[DFT (PBEsol)] Nb₂WMoO₈ (space group Pmmm): formation energy = -2.27 eV per atom
[GFN1-xTB (tight binding)] WSSe (space group P3̄m1), P3̄m1 site ordering, fraction of unlike pairs = 10%: volume = 17.9 Å³/atom
[vdW-DF-C09] PdNiTe₄ (space group P2/m): wavenumber of the lowest-lying optical phonon at the Brillouin zone centre (negative if imaginary) = 82.54 cm-1
[DFT (PBEsol)] W₂RuFe₃ (space group Ama2), -0.5% biaxial strain parallel to (010): volume = 12.4 Å³/atom